Simulation summary

1. RbCuO2 (Cmcm): PET-OMAD-S (machine-learned potential) average lattice thermal conductivity at 300 K 4.149 W/m·K, average lattice thermal conductivity of the isotopically pure crystal at 300 K 4.193 W/m·K
2. 1T-HfSe2 (P-3m1): PET-MAD-S 1.6+D3(BJ) (machine-learned potential) average lattice thermal conductivity at 300 K 5.614 W/m·K, lattice thermal conductivity perpendicular to the c axis at 300 K 7.759 W/m·K, κ_L,c(300 K) 1.325 W/m·K, average lattice thermal conductivity of the isotopically pure crystal at 300 K 5.667 W/m·K
3. InAl3AsP3 (R3m): PET-OMAD-S (machine-learned potential) average lattice thermal conductivity at 300 K 25.28 W/m·K, lattice thermal conductivity perpendicular to the c axis at 300 K 31.76 W/m·K, κ_L,c(300 K) 12.32 W/m·K, average lattice thermal conductivity of the isotopically pure crystal at 300 K 25.31 W/m·K
4. In2Ga3AsBi4 (R3m): r²SCAN (remark: doubtful: the k-mesh, or the interpolation on it, may be too coarse; metallic, and in good metals electrons carry most of the heat; the lattice part leaves out scattering by electrons, so may be too high) average lattice thermal conductivity at 300 K 4.780 W/m·K, lattice thermal conductivity perpendicular to the c axis at 300 K 5.584 W/m·K, κ_L,c(300 K) 3.174 W/m·K, average lattice thermal conductivity of the isotopically pure crystal at 300 K 4.797 W/m·K
5. YBiV2O8 (I-4m2): PET-OMat-S (machine-learned potential) average lattice thermal conductivity at 300 K 2.807 W/m·K, lattice thermal conductivity perpendicular to the c axis at 300 K 2.331 W/m·K, κ_L,c(300 K) 3.759 W/m·K, average lattice thermal conductivity of the isotopically pure crystal at 300 K 2.809 W/m·K
6. Mg2Cd2HgTe5 (R3m): PBEsol (remark: doubtful) average lattice thermal conductivity at 300 K 2.314 W/m·K, κ_L,c(300 K) 1.468 W/m·K, average lattice thermal conductivity of the isotopically pure crystal at 300 K 2.346 W/m·K
7. tetragonal SiS2 (I-42d), -1.6% biaxial strain in the (110) plane: PET-OMAD-S+D3(BJ) (machine-learned potential) average lattice thermal conductivity at 300 K 9.105 W/m·K, lattice thermal conductivity perpendicular to the c axis at 300 K 8.061 W/m·K, κ_L,c(300 K) 11.19 W/m·K, average lattice thermal conductivity of the isotopically pure crystal at 300 K 9.252 W/m·K
8. BeZnS2 (P-4m2), at 3 GPa: PET-OMat-S (machine-learned potential) average lattice thermal conductivity at 300 K 28.85 W/m·K, lattice thermal conductivity perpendicular to the c axis at 300 K 32.88 W/m·K, κ_L,c(300 K) 20.79 W/m·K, average lattice thermal conductivity of the isotopically pure crystal at 300 K 31.97 W/m·K